monoclinic ZrO2 in P2_1/c, monoclinic, Ca_Zr-Si_Zr complex, charge -1, spin 1/2, about C1 symmetry, nucleus: O with 1 O at 2.13 Å and 3 Zr at 2.18 to 2.26 Å, with the most spin; HSE (remark: this charge is never the stable one); ¹⁷O principal hyperfine coupling constant (smallest in magnitude): 30.9 MHz; ¹⁷O HFC principal value A_ii (second largest in magnitude): 32.5 MHz; oxygen-17 hyperfine interaction tensor eigenvalue farthest from zero: -278 MHz; core-polarisation term of the isotropic ¹⁷O HFCC: 88.8 MHz
HfSiO4 in I41/amd, La on Hf's site next to interstitial H, charge -1, spin 1/2, about C1 symmetry, nucleus: O with 1 Si at 1.63 Å, 1 Hf at 2.11 Å and 1 La at 2.50 Å, 1.91 Å from the atom with the most spin; HSE (remark: this charge is never the stable one); ¹⁷O principal hyperfine coupling constant (smallest in magnitude): -30.6 MHz; ¹⁷O HFC principal value A_ii (second largest in magnitude): -31.3 MHz; oxygen-17 hyperfine interaction tensor eigenvalue farthest from zero: -112 MHz; core-polarisation term of the isotropic ¹⁷O HFCC: 22.2 MHz
monoclinic HfO2 in P21/c, Si on Hf's site next to Y on Hf's site, charge 0, spin 1/2, about C1 symmetry, nucleus: O with 3 Hf at 2.12 to 2.16 Å and 1 O at 2.13 Å, with the most spin; HSE (remark: a lower, rearranged state exists); ¹⁷O principal hyperfine coupling constant (smallest in magnitude): 5.79 MHz; ¹⁷O HFC principal value A_ii (second largest in magnitude): 6.23 MHz; oxygen-17 hyperfine interaction tensor eigenvalue farthest from zero: -240 MHz; core-polarisation term of the isotropic ¹⁷O HFCC: 70.3 MHz
alpha-Al2O3 in R-3c, rhombohedral, F_O-N_O complex, charge +1, spin 1/2, about C1 symmetry, nucleus: O with 4 Al at 1.87 to 1.97 Å, 2.65 Å from the atom with the most spin; HSE; ¹⁷O principal hyperfine coupling constant (smallest in magnitude): -1.26 MHz; ¹⁷O HFC principal value A_ii (second largest in magnitude): -1.29 MHz; oxygen-17 hyperfine interaction tensor eigenvalue farthest from zero: -12.2 MHz; core-polarisation term of the isotropic ¹⁷O HFCC: 2.64 MHz